Crystal; Space group; Functional; Remark; E_f [eV atom⁻¹]
Cs2TiCl4Br2; No. 44; PET-OMAD-S (machine-learned potential); -; -1.84
nickel stannate (NiSnO3); No. 161; revPBE; doubtful: it includes the strain energy of another functional's geometry; -1.13
ordered Hf0.5Ti0.5C; No. 166; PW91; -; -0.97
molybdenum monoarsenide (MoAs); No. 109; r²SCAN; -; -0.24
hafnium diselenide (HfSe2); No. 194; SCAN; doubtful: it includes the strain energy of another functional's geometry; -1.27
tetragonal strontium stannate; No. 140; GGA-PBEsol; doubtful: it includes the strain energy of another functional's geometry; -2.34
ordered W0.75Mo0.25TiSi2; No. 6; r²SCAN; -; -0.39
Ti2WNiSi4; No. 6; GGA-PBEsol; -; -0.47
hexagonal delafossite copper scandium oxide; -; DFT-LDA; doubtful: it includes the strain energy of another functional's geometry; -2.63
CaSe2; No. 139; GGA-PBE; -; -1.16
ZnB4In; No. 47; GGA-PBE; doubtful: it includes the strain energy of another functional's geometry; 0.48
FeCo2Ni; No. 65; DFT-LDA; doubtful: it includes the strain energy of another functional's geometry; 0.06
WC2; No. 194; GGA-PBE; doubtful: it includes the strain energy of another functional's geometry; 1.16
ordered Sn0.75Si0.25S2; No. 47; GGA-PBE; -; -0.17
Sn2CGe; No. 156; LAK; -; 0.68
Nb6BiSb; Pm-3; MS2; doubtful: it includes the strain energy of another functional's geometry; -0.24